Computed values

| crystal | symmetry | theory | formation energy [eV per atom] |
|---|---|---|---|
| Ca3Pd7Al2 | R-3m | r2SCAN | -0.81 |
| Fe₆SnSi | P4/mmm, #123 | r2SCAN | -0.03 |